Simulation summary

formula  symmetry  method  directionally averaged hole effective mass (harmonic mean) [m0]
InGa3AlAs5  Imm2, no. 44  r2SCAN meta-GGA  0.138